DFT results

| Formula | Symmetry | Functional | Incompressibility [GPa] |
|---|---|---|---|
| Y₃Mg₃Cu₂Zn | P-62m | r2SCAN meta-GGA | 61 |